Simulation summary

When Ge2H6 adsorbed on amorphous Al<sub>2</sub>O<sub>3</sub> with 7.2×10¹⁴ OH/cm² (A = 1.11 nm² per cell) is calculated with r2SCAN+rVV10 (remark: not checked against measurements; includes a surface proton's move; one patch of a glass that a learned potential made; the slab has a lower form), the molecular E<sub>ads</sub>, negative for exothermic adsorption is -0.64 eV.
We ran rev-vdW-DF2//r2SCAN+rVV10 on tricarbonyl(trimethylenemethane)ruthenium adsorbed on a full inhibitor layer of butylphosphonic acid (bound by BuPO3H2 + OH* → PC4H10O3* + H2O; 5.6 per nm²), less one molecule per cell, on Cu<sub>2</sub>O(100) with 5.6 bridging OH/nm² (model of native copper oxide) (A = 1.43 nm² per cell) (remark: not checked against measurements; the reference layer relaxed to a lower form) and found that its molecular E<sub>ads</sub>, negative for exothermic adsorption is -0.54 eV.
We ran rev-vdW-DF2//r2SCAN+rVV10 on bis(ethylcyclopentadienyl)ruthenium adsorbed on a full inhibitor layer of butanethiol (bound by BuSH + OH* → C4H9S* + H2O; 5.7 per nm²) on wz-CoO(0001) with 5.7 bridging OH nm⁻², as a model of the native oxide on cobalt (A = 1.40 nm² per cell) (remark: not checked against measurements; this method nearly closes the oxide's gap) and found that its molecular E<sub>ads</sub>, negative for exothermic adsorption is -0.45 eV.
We ran rev-vdW-DF2//r2SCAN+rVV10 on HfI4 adsorbed on a full inhibitor layer of bis(dimethylamino)dimethylsilane (bound by SiMe2(NMe2)2 + H* → SiC4H12N* + C2H7N; 2.1 per nm²), less one molecule per cell, on amorphous SiO<sub>2</sub> with 4.1×10¹⁴ OH/cm² (A = 1.45 nm² per cell) (remark: not checked against measurements; one patch of a glass that a learned potential made; the reference layer relaxed to a lower form; the slab has a lower form) and found that its molecular E<sub>ads</sub>, negative for exothermic adsorption is -0.52 eV.
When dimethylbis(methylcyclopentadienyl)hafnium adsorbed on hydroxylated m-ZrO<sub>2</sub>(-111) surface (4.5 bridging OH/nm²) (A = 1.33 nm² per cell) is calculated with rev-vdW-DF2//r2SCAN+rVV10 (remark: not checked against measurements), the molecular E<sub>ads</sub>, negative for exothermic adsorption is -0.92 eV.
We ran optB88-vdW//r2SCAN+rVV10 on (cyclopentadienyl)tris(dimethylamido)hafnium adsorbed on a full inhibitor layer of butanoic acid (bound by nPrCOOH + NH2* → C4H7O2* + NH3; 4.3 per nm²) on amorphous Si3N4 with 4.3 NH2 and 4.3 NH per nm² (1.16 nm² cell) (remark: not checked against measurements; one patch of a glass that a learned potential made; the slab has a lower form) and found that its molecular E<sub>ads</sub>, negative for exothermic adsorption is -1.17 eV.
We ran r2SCAN+rVV10 on butyl(dimethylamino)dimethylsilane adsorbed on bare tungsten(110) (A = 1.13 nm² per cell) (remark: crowded by its periodic images) and found that its molecular E<sub>ads</sub>, negative for exothermic adsorption is -1.73 eV.
When MoO2Cl2 adsorbed on a full inhibitor layer of acetic acid (bound by AcOH → C2H3O2* + ½ H2; 6.7 per nm²) on bare Cu(111) (1.48 nm² cell) is calculated with optB88-vdW//r2SCAN+rVV10 (remark: not checked against measurements), the molecular E<sub>ads</sub>, negative for exothermic adsorption is -0.57 eV.
We ran rev-vdW-DF2//r2SCAN+rVV10 on Mo(CO)6 adsorbed on a full inhibitor layer of methanesulfonic acid (bound by MeSO3H → CH3SO3* + ½ H2; 5.9 per nm²) on bare molybdenum(110) (A = 1.54 nm² per cell) (remark: not checked against measurements) and found that its molecular E<sub>ads</sub>, negative for exothermic adsorption is -0.39 eV.
We ran rev-vdW-DF2//r2SCAN+rVV10 on MoCl5 adsorbed on a full inhibitor layer of acetylacetone (enol) (bound by Hacac + OH* → C5H7O2* + H2O; 2.0 per nm²) on amorphous TiO2 with 4.1 OH per nm² (1.46 nm² cell) (remark: not checked against measurements; includes a rearrangement of the surface; one patch of a glass that a learned potential made) and found that its molecular E<sub>ads</sub>, negative for exothermic adsorption is -0.74 eV.
We ran optB88-vdW//r2SCAN+rVV10 on tricarbonyl(trimethylenemethane)ruthenium adsorbed on a full inhibitor layer of bis(dimethylamino)dimethylsilane (bound by SiMe2(NMe2)2 + H* → SiC4H12N* + C2H7N; 1.7 per nm²), less one molecule per cell, on amorphous HfO<sub>2</sub> with 6.7×10¹⁴ OH/cm² (A = 1.19 nm² per cell) (remark: not checked against measurements; one patch of a glass that a learned potential made) and found that its molecular E<sub>ads</sub>, negative for exothermic adsorption is -1.05 eV.
We ran rev-vdW-DF2//r2SCAN+rVV10 on WF6 adsorbed on disordered RuO<sub>2</sub>/Ru(0001) with 3.8 OH nm⁻², a stand-in for ruthenium's native oxide (A = 1.57 nm² per cell) (remark: not checked against measurements; includes a rearrangement of the surface; its electronic state is in doubt; one patch of a glass that a learned potential made) and found that its molecular E<sub>ads</sub>, negative for exothermic adsorption is -0.82 eV.